Q: What does HSE06 give for an In dangling bond (back-bonded to two As and one O) near the Al2O3/In-terminated InAs(001) interface (0.5 Å into the InAs from interface 2, the lower cation-terminated (001) face of InAs against Al2O3, Fermi level at the VBM of InAs, against H2 molecules) (remark: one site in one model; a nearby site is lower; a lower state of another sort isn't counted; not checked against measurements)?
A: The formation energy relative to the H-passivated site (q = +1) is -0.88 eV.

Q: What does HSE06 give for an N dangling bond (backed by two Si and one Ga) near the interface of Si3N4 on the polar faces of Al0.25Ga0.75N (1.3 Å into the amorphous Si3N4 from interface 1, the metal face, (0001), of Al0.25Ga0.75N against Si3N4, Fermi level at the VBM of Al0.25Ga0.75N, against H2 molecules) (remark: one site in one model; the carrier is trapped on other atoms nearby; not checked against measurements)?
A: The formation energy relative to the H-passivated site (q = 0) is 2.21 eV.

Q: What does HISS give for an O dangling bond (backed by two Al) near the interface of amorphous Al2O3 on monolayer MoS2 (1.2 Å into the amorphous Al2O3 from interface 1, Fermi level at the VBM of monolayer MoS2, against H2 molecules) (remark: one site in one model; includes a wider rearrangement of the stack; not checked against measurements)?
A: The formation energy relative to the H-passivated site (q = 0) is 3.37 eV.